Q: What does DFT (PBEsol) give for the band of the antisymmetric N-H stretch of NH2 bonded to Si (3 modes per cell) at the reacting site before the step N-H* + SiMe3(NMe2) → N-SiMe3* + HNMe2 on Si(100)-(2×1) with coadsorbed NH<sub>2</sub> and H (one pair per dimer, all NH<sub>2</sub> along one edge of the dimer row) (1.2 nm² per periodic cell) (remark: not checked against measurements)?
A: The infrared intensity (per cell, field normal to the surface) is 3.1 km/mol.

Task: estimate the DFT (PBEsol) result for the band of the antisymmetric deformation of CH3 bonded to Si (6 modes per cell) at the reacting site after the step O-H* + SiMe3(OEt) → O-SiMe3* + EtOH on amorphous SiO<sub>2</sub> surface with 4.1 OH groups per nm² (1.5 nm² per periodic cell) (remark: not checked against measurements; one small patch, and a learned potential made the glass; the product may have lower forms).
Answer: infrared intensity (per cell, field normal to the surface) 7.5 km/mol